First-principles data

Within r2SCAN+rVV10, WSe$_7$F$_{48}$(0001) surface (R$\bar{3}$, rhombohedral) is found to have a γ$_{surf}$ of 0.10 J/m^2.